Calculated properties

formula & case & theory & remark & result \\
\hline
α-cristobalite SiO2(101) with 4.9 single silanols per nm² & reaction Zn-O-H* + GaMe3 → Zn-O-GaMe2* + CH4 (next cycle's ligand exchange; following O-H* + ZnMe2 → O-ZnMe* + CH4 and then O-ZnMe* + H2O → O-Zn(OH)* + CH4; the grafted Zn is bonded to one O and one OH of the surface), 1.63 nm² cell & HSE06-D3(BJ)//r2SCAN+rVV10 with a ωB97M-V cluster correction & r2SCAN+rVV10 missed its lab check on barriers; a higher saddle may lie on the way; a lower path may exist & activation barrier (from the adsorbed state) 1.34 eV; transition-state energy (relative to the separated reactants) 0.20 eV; reverse barrier (from the adsorbed products) 1.53 eV \\
bare Ge(100) surface with buckled (asymmetric) dimers ordered p(2×2) & reaction H2 → H* + H* (dissociative adsorption), periodic surface cell, 1.28 nm² & r2SCAN+rVV10 & this method missed its lab check on barriers & activation barrier (from the adsorbed state) 0.58 eV; transition-state energy (relative to the separated reactants) 0.51 eV; reverse barrier 1.54 eV; overall barrier (largest rise from any state to a later one) 0.58 eV \\